First-principles data

We ran HSE06-D3(BJ)//r2SCAN+rVV10 on the reaction SiHCl3(g) → SiHCl2* + Cl* (dissociative adsorption; SiHCl2 goes to the Ge atom and Cl to the Si atom) at the two atoms of one dimer (bare Ge and bare Si) on otherwise H-passivated Ge(001)-2×1 surface (in-plane supercell area 2.56 nm²) (remark: r2SCAN+rVV10 missed its lab check on barriers) and found that its activation barrier relative to the adsorbed state is 0.34 eV, its transition-state energy relative to the separated reactants is -0.30 eV, its energy barrier of the reverse step is 2.04 eV and its overall energy barrier (largest rise from any state to a later one) is 0.34 eV. When the reaction HCOOH → O2CH* + H* (by O-H scission, opening one of the surface's Si-O bonds) on amorphous SiO2 with 4.1×10¹⁴ OH/cm² (in-plane cell area 1.45 nm²) is calculated with ωB97M-V//r2SCAN+rVV10 (remark: r2SCAN+rVV10 missed its lab check on barriers; a lower path may exist; one patch of a glass that a learned potential made; the slab has a lower form), the activation energy from the adsorbed state is 1.24 eV and the transition-state energy relative to the separated reactants is 0.38 eV.